First-principles data

With harmonic transition-state theory on rev-vdW-DF2, we obtain for the reaction Ti(CH3)Cl* → TiCl* + CH3* on Si/Ti-terminated C54-TiSi2(131) (axes a < b < c) (remark: this method missed its lab check on barriers; the surface itself rearranges) a log10 of the rate constant of the forward reaction in s⁻¹ at 200 °C of -0.2, a log10 of the rate constant of the forward reaction in s⁻¹ at 300 °C of 2.2, a log10 of the rate constant of the forward reaction in s⁻¹ at 400 °C of 3.8 and a base-10 logarithm of the per-site reverse rate constant in s⁻¹ at 300 °C and unit coverages of 9.8.
Calculations on the (B_Si + S_C) complex in 4H-carborundum in P63mc, No. 186 (4H polytype, charge 0, spin 1/2, on the hexagonal site of C and the hexagonal site of Si, about Cs symmetry, nucleus: Si with 3 C at 1.83 to 1.84 Å and 1 S at 2.23 Å, with the most spin) with DD-PBE0 on HSE06 geometries (remark: the cell is far too small for this state; sensitive to the k-mesh) yield a Voronoi atomic spin population ρ of 0.120 electrons.
Calculations on the reactant complex of the gas-phase abstraction Cu(iPr-amd) + O → Cu(CH3CH(CH2)NC(CH3)NCH(CH3)CH3) + OH (triplet; iPr-amd: N,N'-diisopropylacetamidinate) with PBE0-D3(BJ)//ωB97X-D3(BJ) (remark: not checked against measurements) yield an enthalpy relative to the separated reactants at 298 K of -267.3 kJ/mol.
Calculations on an O atom (bonded to 3 Ga; 3.03 Å from the defect) at an O vacancy (charge +2; the missing O was bonded to 3 Ga; nearest metals Ga at 2.0 Å, Ga at 2.1 Å, Ga at 2.7 Å, Ga at 2.9 Å and Ga at 3.3 Å) in amorphous oxide of Ga and Zn in the atomic ratio 5:1 with LAK on r²SCAN geometries (remark: such values missed their lab check; a learned potential made the glass; includes a lasting rearrangement of the glass) yield a ¹⁷O quadrupole coupling constant (C_Q) of 4.71 MHz.
Calculations on the etch step (*Ge)2SiCl2 + Cl(g) → (*Ge)SiCl3 + *Ge• (Cl• breaking the Si-Ge back bond, from the Si side; once the site has reacted with 1 Cl2) on Si0.5Ge0.5(100) 2×1 with a single Cl bonded to each dimer atom (starting geometry around one Si atom: Si-Cl bonds of 2.03 and 2.09 Å, Si-Ge bonds of 2.37 and 2.43 Å, in a cell of 1.22 nm²) with r²SCAN+rVV10 (remark: not checked against measurements; includes the strain of a crowded layer; one random arrangement of the alloy; the path was followed in a higher electronic state; without the halogen atom's spin-orbit coupling) yield a reaction energy from the separated reactants to the product of -2.75 eV.
With r²SCAN ΔSCF on r²SCAN+rVV10 geometries, we obtain for an N atom (bonded to N and C, and to Ge of the surface) of intact adsorbed benzotriazole on bare Ge(100) in the p(2×2) buckled-dimer reconstruction (adsorbate coverage of 0.78 per nm²) (remark: not checked against measurements) an initial-state part of the N 1s shift (relative to N bonded to N and C in gaseous benzotriazole) of 2.82 eV.
With r²SCAN on r²SCAN+rVV10 geometries, we obtain for the reaction Ge-O + CH3OH → Ge-OCH3 + H-O of one molecule with one Ge-O bond in amorphous GeO2 (at one 1.77 Å bond picked for a low transition state, with the attacked Ge bonded to 4 O, and the leaving O to 2 Ge at an angle of 124° to the bond) (remark: not checked against measurements; a learned potential made the glass; other bonds change too) an encounter complex energy relative to the infinitely separated molecule and glass of -0.71 eV.
Calculations on InAlP2 (P-4m2) with O on 1.56% of the P sites (3.4×10²⁰ cm⁻³) (ordered alloy, periodic array of neutral dopants, at the undoped r2SCAN lattice, no spin-orbit coupling) with TASK on r²SCAN geometries (remark: not checked against measurements) yield a total moment μ_tot per dopant of 1 Bohr magnetons, a site-projected magnetic moment of O of 0.07 Bohr magnetons and a magnetization on the sites adjacent to O of 0.19 Bohr magnetons.
With LDA, we obtain for Mg-doped wurtzite ZnS with Mg on 33.3% of cation sites (zero stress, one Zn32Mg16S48 special quasirandom structure (SQS), single-domain) (remark: not checked against measurements) an elastic constant C11 of 116 GPa, an elastic constant C12 of 61 GPa, an elastic constant C13 of 51 GPa, an elastic constant C33 of 131 GPa and an elastic constant C44 of 24 GPa.
Calculations on CH3CH2OH* → CH3CH2O* + H* on Ru(0001) at an hfac precoverage of 1.3 nm⁻² (1.59 nm² cell, hfac: hexafluoroacetylacetonate) with harmonic transition-state theory on r²SCAN+rVV10//rev-vdW-DF2 (remark: the same calculation in rev-vdW-DF2 missed its lab check on clean surfaces' barriers; the barrier may be too high, as the path starts above the reactants' lowest state; any barrier to entering the layer is left out) yield a log₁₀ of the reaction probability per gas-surface collision at 300 °C, without blocking by the layer of -0.2.
Calculations on a Cd_Ti center in AlTiN2 in I41/amd, No. 141 (ordered alloy) with r2SCAN (remark: not checked against measurements) yield a defect formation energy of dissolved Cd, chemical potentials fixed by bulk Cd and bulk Ti of 5.66 eV.
Calculations on a S_O center in beta-gallium sesquioxide in C2/m, No. 12 (defect charge +4, O site with CN = 3, host d(O–Ga) = 1.84–1.94 Å) with r2SCAN (remark: metastable, as the same atoms form a lower defect) yield a Bader atomic charge at a single Ga site (distance to defect centre: 2.9 Å) of 1.95 e, a Bader atomic charge at a single O site (distance to defect centre: 2.9 Å) of -1.26 e, a Bader atomic charge at a single O site (distance to defect centre: 3.0 Å) of -1.29 e, a Bader atomic charge at a single O site (distance to defect centre: 3.1 Å) of -1.29 e, a Bader atomic charge at a single Ga site (distance to defect centre: 3.1 Å) of 1.91 e and a Bader atomic charge at a single O site (distance to defect centre: 3.2 Å) of -1.26 e.
Calculations on a Re_Ga center in gallium monophosphide (GaP) (μ_tot(q = +1) = 1 μB, μ_tot(q = 0) = 0 μB) with DD-r²SCAN + one-dimensional multiphonon theory with HSE06 coupling (remark: from an extrapolated curve; other routes probably dominate; such values missed their lab check badly, and real capture can be far faster) yield a direct nonradiative multiphonon hole capture cross section at T = 300 K, initial charge state 0 of 9.8e-21 cm².
Calculations on one Nb atom filling a single Ta vacancy 1.2 Å beneath the Si-terminated (10-12) facet of TaSi2 with rev-vdW-DF2 (remark: this method missed its lab check on pure metals) yield a substitutional energy of Nb at the Ta site (μ_Nb and μ_Ta from the pure solids) of -0.26 eV and an impurity segregation energy, E(this site) − E(same site type 4.2 Å deep) of -0.03 eV.
Calculations on the reaction Ni* + 2 F* + 2 SiH4(g) → Ni vacancy + NiH2(g) + 2 SiH3F(g) at a top Ni atom (originally bonded to 5 F) on (110) surface of NiF2 (cell area 1.20 nm²) with RPBE//r²SCAN+rVV10 (remark: r2SCAN+rVV10 missed its lab check on which materials etch; another spin state is close in energy) yield a ΔE_overall per atom removed of 2.49 eV.
Calculations on the (Ta_Hf + O_i) complex in ordered Hf0.5Zr0.5O2 in Pc, No. 7 (-1 charge state, polar o-phase, Hf and Zr ordered on alternate (001) planes) with r2SCAN (remark: such values missed their lab check) yield a defect-induced change in the 1s binding energy of one oxygen atom 1.0 Å from the center of the defect (initial-state model, relative to the perfect crystal) of -0.54 eV, a defect-induced change in the 1s binding energy of one oxygen atom 1.9 Å from the center of the defect (initial-state model, relative to the perfect crystal) of 0.17 eV, an initial-state O 1s core-level binding-energy shift relative to the perfect crystal (single atom 2.0 Å from the defect center, lower value of the 2 inequivalent sites at that distance) of -0.12 eV, an O 1s BE shift vs. defect-free bulk in the initial-state approximation (single atom 2.0 Å from the defect centre, higher-valued of 2 environments at this distance) of 0.16 eV, a defect-induced change in the 1s binding energy of one oxygen atom 2.2 Å from the center of the defect (initial-state model, relative to the perfect crystal) of 0.00 eV and a defect-induced change in the 1s binding energy of one oxygen atom 2.9 Å from the center of the defect (initial-state model, relative to the perfect crystal) of 0.06 eV.
Calculations on V_Ga near the Al2O3/(0001)-oriented GaN interface (interface 1 (Al2O3 on Ga-polar GaN(0001)), 3.4 Å into the GaN) with r2SCAN (remark: one site in one model; the defect moves or rebonds away from this site; includes a wider rearrangement of the stack; the same calculation in HSE06 missed its lab check) yield an E(+3/+2) − E_V, with E_V of GaN of 0.88 eV and an E(+2/-3) − E_V, with E_V of GaN of 1.28 eV.
Calculations on CHF3 adsorption on fluorinated bixbyite In2O3(111), bridging F coverage 3.4 nm⁻² (non-dissociative adsorption, θ = 0.56 nm⁻²) with r²SCAN+rVV10 yield a net charge of the adsorbed species by Bader partitioning of -0.01 e and a VL shift upon adsorption of -0.12 eV.
Calculations on the gas-phase dissociative electron attachment e⁻ + Hf(OMe)4(SMe2) → Hf(OMe)4⁻ + Me2S with r²SCAN-D4//ωB97X-D3(BJ) (remark: not checked against measurements) yield a thermodynamic energy threshold E_thr at 0 K of 1.04 eV.
With r2SCAN, we obtain for a He_i center in iridium(IV) oxide (IrO2) in P42/mnm, No. 136 (preferred site, He with 6 O and 2 Ir as neighbors, referenced to gas-phase He) (remark: not checked against measurements) a dissolution energy neglecting zero-point vibrations of 2.06 eV and an E_sol (with ZPE) of 2.18 eV.
With r2SCAN, we obtain for interstitial Ar in zinc-blende BP in F-43m a shortest Ar–B separation, defect charge +1 of 1.80 Å and a shortest Ar–B separation, defect charge 0 of 1.91 Å.
Calculations on the reaction of HF with InF2(H2O)–NHIn(OH)2(H2O) (model compound for InN) that cleaves the In–N linkage in aqueous solution (with 3 extra explicit water molecules and 1 M etchant, route where the new group first attaches to the metal) with LC-ωPBE-D3(BJ)/SMD//B3LYP-D4 (remark: this method missed its lab check; includes the metal's uptake of water; the metal may hold too few waters; forms with a further bridge, which can be much lower, were left out) yield a G(reactant complex) − G(separated reactants) at 25 °C of -61.0 kJ/mol, a ΔG‡(TS1) vs. separated reactants (In–F formation, 25 °C) of -30.1 kJ/mol, an intermediate free energy referenced to the free reactants (bond not yet broken, entering group other than water bonded to the metal, 25 °C) of -75.0 kJ/mol, a ΔG(TS2, In–N cleavage + 2 H transfers) vs. separated reactants at 25 °C of 3.1 kJ/mol and a free energy of the product complex with respect to the isolated reactants at 25 °C of -83.2 kJ/mol.
With r²SCAN-D4//rev-vdW-DF2, we obtain for solid Ti(C6H10NO2)2(OtBu)2 (C6H10NO2 has SMILES CC([O-])=CC(=O)N(C)C) (molecular solid, space group: C2/c, formula units per primitive cell: 2) (remark: the same calculation in rev-vdW-DF2 missed its lab check on differences between like compounds; melting and decomposition are ignored; this method overstates metal-organics' vapor pressures, on average over tenfold) a log10 vapour pressure (Pa) at 25 °C of -3.2, a log10 vapour pressure (Pa) at 100 °C of 1.5, a log10 vapour pressure (Pa) at 150 °C of 3.7, a log10 vapour pressure (Pa) at 200 °C of 5.5 and a temperature for a sublimation pressure of 1 Torr of 385 K.
Calculations on an O atom (bonded to 2 In and 2 Ga at 2.00 to 2.16 Å) in amorphous In-Ga oxide (In:Ga = 3:1) (defect-free, quenched sample 6) with r2SCAN (remark: such values missed their lab check; a learned potential made the glass) yield a ¹⁷O quadrupole coupling constant (C_Q) of -1.63 MHz and an EFG tensor asymmetry of 0.80.
Calculations on an Ar_i center in zinc-blende aluminum monophosphide (optimal growth conditions for doping, Ar at 0 eV on a chemical-potential scale where the pure element is 0) with r²SCAN with HSE06 band edges (remark: a lower state may be missing; not checked against measurements) yield an energy of formation for net charge 0 with the electron chemical potential at the VBM of 5.52 eV and a formation energy for E_F in the middle of the band gap of 5.52 eV.
With HSE06, we obtain for NH2 substituting for Te in freestanding monolayer 2H-MoTe2 an upper end of the range of stable charges of 1 e and a lowest stable charge state of -1 e.
Calculations on manganese diffusion by exchange with a vacancy in tungsten hemicarbide (W2C) in P-31m, No. 162 (substitutional on the W site, paired with V_W) with PBEsol on r²SCAN geometries yield a transition-state manganese magnetic moment of 1.67 Bohr magnetons.
Calculations on a wurtzite Al0.67Sc0.33N(0001) capacitor with short-circuited Pt(111) electrodes (8 cation planes thick, ordered alloy with zigzag chains of the rarer cation, fcc Pt strained to fit the film, abrupt single-domain model, with Ti in place of the metal of the electrode's first plane at its top interface) with PBEsol on r²SCAN+rVV10 geometries (remark: not checked against measurements; an electrode reconstructed; such voltages were far off in lab checks, mostly with the wrong sign) yield a built-in bias from the top-minus-bottom electron barrier difference at zero electric displacement of -1.13 V.
With r²SCAN on HSE06 geometries, we obtain for the (Zn_Si + Ni_i) complex in elemental silicon (Si) (Q = -1, S = 1/2, point group ~Cs) a N↑ − N↓ summed over all Ni atoms of 0.23 electrons, a N↑ − N↓ summed over all Si atoms of 0.67 electrons and a N↑ − N↓ summed over all Zn atoms of 0.09 electrons.
With HSE06 on r²SCAN geometries, we obtain for the nearest metal to an H on metal at an O vacancy holding one H (charge +1) in amorphous 5:1:6 indium-gallium-zinc oxide (remark: such values missed their lab check, which had only other elements; a learned potential made the glass; some sites include a lasting rearrangement of the glass) a 7-site mean of the magnitude of C_Q = eQV_zz/h for In-115 where the atom in question is In of 293 MHz, a smallest ¹¹⁵In NMR quadrupolar coupling magnitude C_Q among 7 sites where the atom in question is indium of 144 MHz, a largest ¹¹⁵In NMR quadrupolar coupling magnitude C_Q among 7 sites where the atom in question is indium of 454 MHz and a spread (1 s.d.) in the absolute value of the nuclear quadrupole coupling constant C_Q of ¹¹⁵In among 7 sites where the atom is indium of 108 MHz.
With PBEsol, we obtain for polar orthorhombic (Pca21) Hf0.5Zr0.5O2 with Sr on 3.12% of the cation sites and compensating vacancies on 1.56% of the O sites ((111) film at -2% biaxial strain, one quasi-random Zr16Hf15SrO63 cell, uniform polarization reversal with the polar and spacer layers swapping roles) (remark: the same calculation in r2SCAN+rVV10 missed its lab check; real films switch at far lower fields) an intrinsic coercive field for forward switching, from the steepest slope of the energy path of 8.6 MV/cm and an ideal coercive field from the steepest point of the switching energy profile, backward of 4.8 MV/cm.
With r²SCAN+rVV10, we obtain for the reaction Sr-O + H2 → Sr-H + H-O of one molecule with one Sr-O bond in non-crystalline SrTiO3 (at one 2.55 Å bond chosen for a low-lying TS, where the attacked Sr has 8 O neighbors and the leaving O has 2 Ti and 2 Sr, at 99°, 118° and 155° to the bond) (remark: barely checked against measurements; a learned potential made the glass; other bonds change too; probably about 0.2 eV too low, to judge by coupled cluster on molecules; the search is unsure in glasses with a metal; reducing the cations instead may be far more favourable; the attacked bond doesn't fully break) an E_TS (vs. free gas + empty glass) of 0.44 eV and a transition-state energy above the molecule's lowest state beside the bond of 0.14 eV.